When the second intermediate in the aqueous cleavage of the Ge-Si bond of Ge(SiH3)(OH)2-SiH3 (a cluster model of SiGe) by HF (3 further explicit waters, etchant at 1 mol/L, associative path; at this point: with the bond broken and a new group on the center) is calculated with ωB97M-V/SMD//B3LYP-D4, the IAO partial charge of the central Ge is 1.38 e, the charge of the departing Si atom in the intrinsic atomic orbital basis is -0.23 e and the Wiberg bond index of the newly formed Ge–F bond is 0.59.

We ran ωB97M-V/SMD//B3LYP-D4 on the third transition state in the aqueous cleavage of the Ge-Ge bond of Ge(SiH3)2(OH)-GeH3 (a cluster model of SiGe) by HF2⁻ (3 further explicit waters, etchant at 1 mol/L, direct path with no adduct; at this point: H transfer) and found that its IAO partial charge of the central Ge is 0.92 e and its charge of the departing Ge atom in the intrinsic atomic orbital basis is -0.18 e.

When the second transition state of Ge-Si bond rupture in the wet etching of SiGe by aqueous OH⁻ (cluster model Ge(SiH3)F2-SiH3) (3 further explicit waters, etchant at 1 mol/L, associative path; at this point: Ge-Si breaks and H transfer) is calculated with ωB97M-V/SMD//B3LYP-D4, the IAO partial charge of the central Ge is 1.41 e and the charge of the departing Si atom in the intrinsic atomic orbital basis is -0.06 e.

When the second transition state in the aqueous cleavage of the Ge-Ge bond of Ge(GeH3)2(OH)-GeH3 (a cluster model of germanium) by water (3 further explicit waters, in pure water, direct path with no adduct; at this point: H transfer) is calculated with ωB97M-V/SMD//B3LYP-D4, the IAO partial charge of the central Ge is 0.87 e and the charge of the departing Ge atom in the intrinsic atomic orbital basis is -0.19 e.

When the third transition state in the aqueous cleavage of the Ge-H bond of Ge(SiH3)F2-H (a cluster model of SiGe) by OH⁻ (3 further explicit waters, etchant at 1 mol/L, associative path; at this point: H transfer) is calculated with ωB97M-V/SMD//B3LYP-D4, the IAO partial charge of the central Ge is 1.39 e and the charge of the departing H atom in the intrinsic atomic orbital basis is -0.47 e.

We ran ωB97M-V/SMD//B3LYP-D4 on the second intermediate in the aqueous oxidation of the Ge-S bond of GeH2(OH)-SGeH3 (a cluster model of GeS2) by Br2 (3 further explicit waters, etchant at 1 mol/L, multistep oxidation; at this point: with the bond broken and a new group on the center) and found that its IAO partial charge of the central Ge is 1.18 e and its charge of the departing S atom in the intrinsic atomic orbital basis is -0.26 e.

When the second transition state in the aqueous cleavage of the Ge-H bond of GeH(GeH3)2-H (a cluster model of germanium) by OH⁻ (6 further explicit waters, etchant at 1 mol/L, direct path with no adduct; at this point: H transfer) is calculated with ωB97M-V/SMD//B3LYP-D4, the IAO partial charge of the central Ge is 0.56 e and the charge of the departing H atom in the intrinsic atomic orbital basis is -0.42 e.

When the intermediate in the aqueous cleavage of the Ge-Ge bond of GeH2F-GeH3 (a cluster model of germanium) by F⁻ (3 further explicit waters, etchant at 1 mol/L, direct path with no adduct; at this point: with the bond broken and a new group on the center) is calculated with ωB97M-V/SMD//B3LYP-D4, the IAO partial charge of the central Ge is 1.26 e, the charge of the departing Ge atom in the intrinsic atomic orbital basis is -0.39 e and the Wiberg bond index of the newly formed Ge–O bond is 0.34.

When the second intermediate in the aqueous cleavage of the Ge-Ge bond of GeH2F-GeH3 (a cluster model of germanium) by OH⁻ (3 further explicit waters, etchant at 1 mol/L, associative path; at this point: with the bond broken and a new group on the center) is calculated with ωB97M-V/SMD//B3LYP-D4, the IAO partial charge of the central Ge is 1.24 e, the charge of the departing Ge atom in the intrinsic atomic orbital basis is -0.38 e and the Wiberg bond index of the newly formed Ge–O bond is 0.81.

When the third transition state in the aqueous cleavage of the Ge-Ge bond of Ge(GeH3)2(OH)-GeH3 (a cluster model of germanium) by OH⁻ (3 further explicit waters, etchant at 1 mol/L, associative path; at this point: H transfer) is calculated with ωB97M-V/SMD//B3LYP-D4, the IAO partial charge of the central Ge is 0.90 e and the charge of the departing Ge atom in the intrinsic atomic orbital basis is -0.05 e.

We ran ωB97M-V/SMD//B3LYP-D4 on the intermediate in the aqueous cleavage of the Ge-Ge bond of Ge(GeH3)2(OH)-GeH3 (a cluster model of germanium) by HF (3 further explicit waters, etchant at 1 mol/L, direct path with no adduct; at this point: with the bond broken and a new group on the center) and found that its IAO partial charge of the central Ge is 0.93 e, its charge of the departing Ge atom in the intrinsic atomic orbital basis is -0.36 e and its Wiberg bond index of the newly formed Ge–F bond is 0.54.

We ran ωB97M-V/SMD//B3LYP-D4 on the second intermediate in the aqueous cleavage of the Ge-Ge bond of GeHF2-GeH3 (a cluster model of germanium) by HF (3 further explicit waters, etchant at 1 mol/L, associative path; at this point: with the bond broken and a new group on the center) and found that its IAO partial charge of the central Ge is 1.71 e and its charge of the departing Ge atom in the intrinsic atomic orbital basis is -0.32 e.

We ran ωB97M-V/SMD//B3LYP-D4 on the first intermediate in the aqueous oxidation of the Ge-Ge bond of GeF3-GeH3 (a cluster model of germanium) by peracetic acid (3 further explicit waters, etchant at 1 mol/L, multistep oxidation; at this point: with the bond broken and nothing in its place) and found that its IAO partial charge of the central Ge is 1.02 e and its charge of the departing Ge atom in the intrinsic atomic orbital basis is 0.83 e.

We ran ωB97M-V/SMD//B3LYP-D4 on the second transition state in the aqueous cleavage of the Ge-Ge bond of GeH(GeH3)2-GeH3 (a cluster model of germanium) by OH⁻ (3 further explicit waters, etchant at 1 mol/L, direct path with no adduct; at this point: H transfer) and found that its IAO partial charge of the central Ge is 0.56 e and its charge of the departing Ge atom in the intrinsic atomic orbital basis is -0.04 e.

When the intermediate (INT) along the aqueous-phase pathway for Ge–Si bond breaking by the HF2⁻ anion in the GeH2(OH)-SiH3 cluster model of SiGe (3 further explicit waters, etchant at 1 mol/L, direct path with no adduct; at this point: with the bond broken and a new group on the center) is calculated with ωB97M-V/SMD//B3LYP-D4, the IAO partial charge of the central Ge is 1.24 e, the charge of the departing Si atom in the intrinsic atomic orbital basis is -0.28 e and the Wiberg bond index of the newly formed Ge–F bond is 0.57.

When the second transition state in the aqueous cleavage of the Ge-Ge bond of GeH2(GeH3)-GeH3 (a cluster model of germanium) by F⁻ (3 further explicit waters, etchant at 1 mol/L, direct path with no adduct; at this point: Ge-O forms and H transfer) is calculated with ωB97M-V/SMD//B3LYP-D4, the IAO partial charge of the central Ge is 0.71 e, the charge of the departing Ge atom in the intrinsic atomic orbital basis is -0.09 e and the Wiberg bond order (WBO) of the forming germanium–oxygen bond is 0.33.